A (01-12)-oriented surface of FeTi2(PO4)3 (R-3c, no. 167) (terminated by half a layer of Fe over O) was studied in r2SCAN meta-GGA, where its work function equals 5.2 eV.

Within HSE06 hybrid DFT, interstitial Li in rutile TiO2 (P42/mnm) (remark: further charges may be stable) is found to have a PL FWHM (300 K, hole capture, initial charge 0) of 0.66 eV.

The point defect V_Se in Ag2In2TeSe3 (C2, no. 5) (2b position, fractional coordinates 0, 0.76, 0.5) was studied in HSE06 hybrid DFT (remark: further charges may be stable), where its trap level Et − Ev (+2/0) equals 0.30 eV and its trap depth Ec − Et (+2/0) equals 0.63 eV.

The point defect Mg_Sb in antimony telluride (C2/m, no. 12) (atomic position 4i: 0.24, 0, 0.68) was studied in DD-RSH-CAM, where its trap level Et − Ev (+1/-1) equals 0.17 eV and its trap depth Ec − Et (+1/-1) equals 0.21 eV.

Within RPA+ on r2SCAN's orbitals, oxygen diffusion via vacancies in polar orthorhombic hafnium oxide (charge state +2) (remark: not checked against measurements) is found to have a migration energy for a single jump over the third-shortest distance (2.65 Å) of 0.77 eV.

Within r2SCAN+rVV10 with HSE06 band edges, the point defect O_Se in aluminum selenide (Cc, no. 9) (4a (0.14, 0.42, 0.36)) (remark: further charges may be stable) is found to have a trap level Et − Ev (+1/0) of 0.12 eV, a trap depth Ec − Et (+1/0) of 2.85 eV, a trap level Et − Ev (0/-2) of 2.92 eV and a trap depth Ec − Et (0/-2) of 0.05 eV.

Within r2SCAN with HSE06 band edges, interstitial H in Al11O15N (P1) (remark: further charges may be stable) is found to have a trap level Et − Ev (+1/-1) of 4.25 eV and a trap depth Ec − Et (+1/-1) of 1.71 eV.

The point defect In_i in delafossite copper indium oxide was studied in r2SCAN with HSE06 band edges (remark: further charges may be stable), where its number of singly occupied orbitals in the +2 charge state equals 1 and its number of singly occupied orbitals in the +1 charge state equals 0.00.